First-principles data

[optB86b-vdW] Pb3SSeTe (C2/m, No. 12), (100)-oriented surface, 13.0 Å film (remark: doubtful: it includes the strain energy of another functional's geometry): surface energy σ = 0.49 J/m2
[BLYP] SrPdP (I41md, No. 109), (100)-oriented surface, 10.5 Å film (remark: doubtful: it includes the strain energy of another functional's geometry): surface energy σ = 0.77 J/m2
[r2SCAN] HfV2P (Cmcm, No. 63), (100)-oriented surface, 8.3 Å film: surface energy σ = 2.76 J/m2
[r2SCAN] Ag3AuS2 (Ibam, No. 72), (010)-oriented surface, 6.3 Å film: surface energy σ = 0.28 J/m2
[r2SCAN] Ag3ZnIn3 (P63/mmc, No. 194), (0001)-oriented surface, 4.5 Å film: surface energy σ = 0.74 J/m2
[PBEsol] V7Rh (I4/mmm, No. 139), (100)-oriented surface, 10.4 Å film: surface energy σ = 2.88 J/m2
[HSE12s] Sr3InAlSi2 (Imm2), (010) surface, 11.9 Å film (remark: doubtful: it includes the strain energy of another functional's geometry): surface energy σ = 0.82 J/m2
[PBEsol] BaZrN2 (P4/nmm, No. 129), (100)-oriented surface, 4.1 Å film: surface energy σ = 0.86 J/m2
[PBEsol] MnFe7 (Cmmm, No. 65), (100)-oriented surface, 5.6 Å film: surface energy σ = 3.06 J/m2
[HSE06] SrPtGa (P-6m2, No. 187), (11-20)-oriented surface, 4.3 Å film (remark: doubtful: it includes the strain energy of another functional's geometry): surface energy σ = 0.74 J/m2
[MACE-MPA-0 (machine-learned potential)] Co3Ge2 (R-3m, No. 166), (10-11)-oriented surface, 12.5 Å film: surface energy σ = 1.43 J/m2
[PBEsol+SOC] CoPt3Ni2 (C2/m, No. 12), (100)-oriented surface, 19.4 Å film (remark: doubtful: it includes the strain energy of another functional's geometry): surface energy σ = 1.95 J/m2
[GAM] RbAu2PSe4 (I222, No. 23), (010)-oriented surface, 8.0 Å film (remark: doubtful: it includes the strain energy of another functional's geometry): surface energy σ = 0.08 J/m2
[SevenNet-0 (machine-learned potential)] Ba4InO (I41/a), (001) surface, 9.0 Å film: surface energy σ = 0.12 J/m2
[r2SCAN] NbV4Pt5 (P4/mmm, No. 123), (110)-oriented surface, 7.6 Å film: surface energy σ = 2.75 J/m2
[r2SCAN] Ta2NbC3 (Cmcm, No. 63), (001)-oriented surface, 8.9 Å film: surface energy σ = 1.63 J/m2
[LDA] Ga3N2P (Imm2), (100) surface, 8.5 Å film (remark: doubtful: it includes the strain energy of another functional's geometry): surface energy σ = 1.20 J/m2
[BEEF-vdW] Ba2Pt3 (Cmce), (110) surface, 9.7 Å film (remark: doubtful: it includes the strain energy of another functional's geometry): surface energy σ = 0.83 J/m2
[PET-OMAD-S (machine-learned potential)] Ba2AuCu (Fm-3m, No. 225), (110)-oriented surface, 5.5 Å film: surface energy σ = 0.30 J/m2
[r2SCAN+rVV10] ReCr2O6 (P42/mnm, No. 136), (100)-oriented surface, 9.0 Å film (remark: doubtful: it includes the strain energy of another functional's geometry): surface energy σ = 1.95 J/m2
[N12] Sc2CS (P63/mmc), (11-20) surface, 6.8 Å film (remark: doubtful: it includes the strain energy of another functional's geometry): surface energy σ = 1.54 J/m2
[r2SCAN] YZnAsO (R-3m, No. 166), (11-20)-oriented surface, 5.9 Å film: surface energy σ = 0.93 J/m2
[PBEsol] Ba2In2O5 (C2/m), (001) surface, 5.9 Å film: surface energy σ = 1.13 J/m2
[SCAN+rVV10] Na2Li2SrP2 (R-3m, No. 166), (11-20)-oriented surface, 11.1 Å film (remark: doubtful: it includes the strain energy of another functional's geometry): surface energy σ = 0.82 J/m2
[PET-OMAD-S (machine-learned potential)] MgAg2TiS4 (I-4, No. 82), (100)-oriented surface, 8.5 Å film: surface energy σ = 0.50 J/m2
[optB88-vdW] LiNbWO6 (P-421m, No. 113), (100)-oriented surface, 9.4 Å film (remark: doubtful: it includes the strain energy of another functional's geometry): surface energy σ = 1.04 J/m2
[PET-OMat-S (machine-learned potential)] Ag8Zn2Ga (C2/m, No. 12), (110)-oriented surface, 7.8 Å film: surface energy σ = 0.87 J/m2
[PBEsol] Y3Sc7 (C2/m, No. 12), (100)-oriented surface, 8.3 Å film: surface energy σ = 1.27 J/m2
[rigid-ion Morse (force field)] Ca2Ge3O8 (C2/m, No. 12), (110)-oriented surface, 15.4 Å film: surface energy σ = 1.31 J/m2
[SCAN+rVV10] W3Cr (Fm-3m), (110) surface, 8.7 Å film (remark: doubtful: it includes the strain energy of another functional's geometry): surface energy σ = 3.77 J/m2
[HSE06] HgSn3SbAs (P21/m, No. 11), (010)-oriented surface, 6.1 Å film (remark: doubtful: it includes the strain energy of another functional's geometry): surface energy σ = 0.34 J/m2
[optB88-vdW] rock-salt SnSe (Fm-3m), (110) surface, 6.3 Å film: surface energy σ = 0.61 J/m2